Computed values

crystal & symmetry & method & remark & result \\
\hline
ordered CsBeBr₀.₅Cl₂.₅ & Cm & r²SCAN & doubtful: two programs disagree under PBEsol & hole mass (harmonic mean over directions) 4.563 m_e \\
YSc2InN4 & P4mm & vdW-DF2 & - & hole mass (harmonic mean over directions) 0.387 m_e \\
CaCu₂S₄Si & I-42m & LDA & - & hole mass (harmonic mean over directions) 0.769 m_e; shear modulus (Hill average) 15.25 GPa; Young's modulus (Hill average) 42.66 GPa; elastic constant C11 123.6 GPa; elastic constant C12 86.58 GPa \\
CsORb & F-43m & vdW-DF-cx & - & hole mass (harmonic mean over directions) 2.171 m_e \\
GeNa₂PbSe₄ & Cm & r²SCAN & - & hole mass (harmonic mean over directions) 0.764 m_e \\
ordered GeSe₀.₅Te₀.₅ & R3m & rev-vdW-DF2 & doubtful: the gap is so narrow that the bands may be inverted & hole mass (harmonic mean over directions) 0.303 m_e \\
ordered In₀.₈Al₀.₂P & Imm2 & HSE03 & - & hole mass (harmonic mean over directions) 0.238 m_e \\
F₂O₆Sb₂Ti & P-3 & rVV10 & doubtful & hole mass (harmonic mean over directions) 3.050 m_e \\
ordered Zn₀.₅Hg₀.₅PbS₂ & P-42m & r²SCAN & - & hole mass (harmonic mean over directions) 0.696 m_e \\
AgGeO₅Ta & C2/c & r2SCAN+D3(BJ)-ATM & doubtful & hole mass (harmonic mean over directions) 4.513 m_e \\
Cd₃Ga₂InS₃Sb₃ & Cm & HSE06 & - & hole mass (harmonic mean over directions) 0.143 m_e; energy of mixing from CdGaSbS and CdInSbS in the R3m structure -0.745 meV/atom \\
Li3TaSe4 & P-43m & LDA & - & hole mass (harmonic mean over directions) 1.560 m_e \\